DFT results

Calculations on the reaction O-Ru(C5H5)* + H2 → O-RuH* + CpH (co-reactant's ligand exchange; following O-H* + RuCp2 → O-Ru(C5H5)* + CpH; the grafted Ru is bonded to one O and one OH of the surface) on α-cristobalite SiO2(101) with single silanols (one OH per surface Si) at 4.9 per nm² (1.63 nm² cell) with rev-vdW-DF2//r2SCAN+rVV10 (remark: not checked against measurements) yield an adsorption energy before reaction (negative if bound) of -0.35 eV, a reaction energy (from the separated reactants to the separated products) of 3.01 eV, a reaction energy (from the separated reactants to the separated products, at the best site found) of 2.99 eV, a reaction energy (from the separated reactants to the adsorbed products, before desorption) of 0.14 eV and a desorption energy of the gaseous product of 2.87 eV.
With r2SCAN+rVV10, we obtain for the etch step (*Ge)SiCl3 + Cl(g) → *Ge• + SiCl4(g) (Cl• breaking the last Si-Ge back bond, from the Si side; once the site has reacted with 2 Cl2; Ge in place of three of the site's Si neighbours) on silicon (100)-(2×1) with a single chlorine on each dimer atom (1.18 nm² cell) (remark: not checked against measurements; includes the strain of a crowded layer; without the halogen atom's spin-orbit coupling) an adsorption energy before reaction (negative if bound) of -0.39 eV.